Formula	Symmetry	System	Theory	Remark	Result
wurtzite beryllium oxide	-	P_Be defect	r2SCAN	-	net atomic charge of P from Bader analysis, defect charge state +3 3.90 e; net atomic charge of P from Bader analysis, defect charge state +1 2.29 e; net atomic charge of P from Bader analysis, defect charge state 0 1.32 e; net atomic charge of P from Bader analysis, defect charge state -1 0.56 e; net atomic charge of P from Bader analysis, defect charge state -2 -0.10 e; net atomic charge of P from Bader analysis, defect charge state -3 -0.79 e
ZnInGaO4	R3m	interstitial P	r2SCAN	this charge state isn't settled	net atomic charge of P from Bader analysis, defect charge state +5 3.87 e; net atomic charge of P from Bader analysis, defect charge state +3 2.72 e
HfZrO4	P21	interstitial P, an ordered alloy	r2SCAN	-	net atomic charge of P from Bader analysis, defect charge state +5 3.79 e; net atomic charge of P from Bader analysis, defect charge state +3 2.48 e; net atomic charge of P from Bader analysis, defect charge state +1 1.12 e; net atomic charge of P from Bader analysis, defect charge state -1 -0.16 e
cubic boron arsenide	F-43m, cubic	P_i defect	r2SCAN	may be far off, from a poor partition	net atomic charge of P from Bader analysis, defect charge state +1 -0.23 e; net atomic charge of P from Bader analysis, defect charge state 0 -0.56 e; net atomic charge of P from Bader analysis, defect charge state -1 -0.66 e
ordered Ga0.125Al0.875N	Cm, monoclinic	P_Al defect, ordered alloy, Wyckoff position 4b, coordinated by 4 N at an average distance of 1.89 Å	r2SCAN	-	net atomic charge of P from Bader analysis, defect charge state +2 3.49 e; net atomic charge of P from Bader analysis, defect charge state 0 1.94 e; net atomic charge of P from Bader analysis, defect charge state -2 0.46 e
3C-silicon carbide	-	P_Si defect	r2SCAN	-	net atomic charge of P from Bader analysis, defect charge state +1 2.54 e